crystal; case; theory; remark; ¹⁷⁷Hf A-tensor eigenvalue of smallest magnitude [MHz]; ¹⁷⁷Hf principal hyperfine coupling constant (middle by magnitude) [MHz]; principal component of A(¹⁷⁷Hf) with the largest absolute value [MHz]
m-hafnium(IV) oxide; hydrogen interstitial adjacent to an yttrium-on-hafnium substitution (Hᵢ–Y_Hf), charge -1, spin 1/2, about C1 symmetry, nucleus: Hf with 7 O at 2.05 to 2.23 Å, 3.34 Å from the atom with the most spin; HSE06 hybrid DFT; "hardly checked against measurements for such a metal; this charge is never the stable one; the orbital term is left out, and may be large; the isotropic part lacks core polarization"; 15.4; 17.9; 18.1